DFT results

formula  symmetry  system  method  remark  result
a-SiO2 slab with 4.1 surface OH per nm²  -  reaction AcOH → OAc* + H* (by O-H scission, opening one of the surface's Si-O bonds; AcOH = acetic acid), in-plane cell area 1.45 nm²  ωB97M-V//r2SCAN+rVV10  not checked against measurements; one patch of a glass that a learned potential made; the slab has a lower form  reaction energy from the separated reactants to the adsorbed products -0.93 eV
gaseous VOBr2  -  name: dibromooxovanadium  ωB97M-V//ωB97X-D3(BJ)  -  V 3d character of the excess-electron orbital in the relaxed anion 85 %; Br 4p character of the excess-electron orbital in the relaxed anion 13 %; root-mean-square radius of the excess electron's orbital at the optimized anion geometry 1.3 Å
isolated neutral Ca–Pt diatomic system  -  zero of energy at infinitely separated atoms, lowest electronic state obtained  scalar-relativistic Hartree-Fock  not checked against measurements  energy relative to the separated atoms at R = 0.7 Å 680.5 eV; energy relative to the separated atoms at R = 0.8 Å 399.2 eV; energy relative to the separated atoms at R = 0.9 Å 240.6 eV
amorphous InGaZnO4 of low density (5.24 g/cm³)  -  Ga atom (bonded to 3 O and 1 H; to 4 O without the defect; 1.85 Å from the defect) at an O vacancy holding two H (charge 0; as two H on metals; the missing O was bonded to 2 Ga and 1 Zn; nearest metals Ga at 1.7 Å, Ga at 1.9 Å, Zn at 3.4 Å, In at 3.9 Å and Ga at 4.1 Å)  LAK on r2SCAN geometries  such values missed their lab check; a learned potential made the glass  ⁷¹Ga QCC (C_Q) 33.6 MHz
Si–F bond-breaking reaction of SiH3-F with water in the aqueous phase  -  associative route in pure H₂O, 3 explicit waters in addition to the reactants  r2SCAN-D4/SMD//B3LYP-D4  this method missed its lab check; no saddle was found, so a constrained structure stands in for it; in ωB97M-V/SMD it lies below a neighboring minimum, so is no barrier from that side  free energy of the Si–O bond-forming transition state TS1 relative to the isolated reactants at 25 °C 19.1 kJ/mol
HfO2 (hafnium oxide)  Pca21  C incorporated on the O sublattice complexed with C incorporated on the O sublattice, ground-state configuration in each charge state  DD-r2SCAN  the supercell may bias an open shell's anisotropy; not checked against measurements  dE_f/dε_∥ ((001) biaxial strain, tension positive, charge state +1, EF = E_VBM) -347 meV/%; strain coefficient of the formation energy for uniaxial stress along [100], tension positive, charge state q = +1, EF = VBM -140 meV/%
interstitial Cu in amorphous La2Hf2O7  -  q = 0, average of the lowest-energy sites of the cells  DFT (r2SCAN)  this method missed its lab check; a learned potential made the glass; charge or spin leaves the guest in some cells  d_min(Cu–X), X = any neighbouring atom 1.96 Å
V5P3 (vanadium phosphide)  P63/mcm  -  r2SCAN+rVV10//rev-vdW-DF2  not checked against measurements  ΔfH at T = 298 K, harmonic, referenced to V(s) + black P -0.873 eV atom⁻¹